Task: estimate the r²SCAN result for Ni₃Be₂ (space group P4/mmm).
Answer: volume 9.0 Å³ per atom

Task: estimate the r²SCAN+rVV10 result for TlInCl₂ (space group Fm-3m).
Answer: volume 27.1 Å³ per atom

Task: estimate the r²SCAN result for CsCa3O (space group P4mm).
Answer: volume 44.7 Å³ per atom

Q: What does r²SCAN give for Y3Co8Ge (space group P63/mmc)?
A: The volume is 14.8 Å³ per atom.

Q: What does r²SCAN give for Zr10Te11 (space group R3m)?
A: The volume is 25.3 Å³ per atom.

Q: What does r²SCAN give for Ag₇Nb₈O₂₄ (space group Pm)?
A: The volume is 12.4 Å³ per atom.

Task: estimate the r²SCAN+rVV10 result for YInO₂ (space group R-3m).
Answer: volume 16.8 Å³ per atom

Task: estimate the r²SCAN+rVV10 result for CrTe3O12 (space group P21).
Answer: volume 12.1 Å³ per atom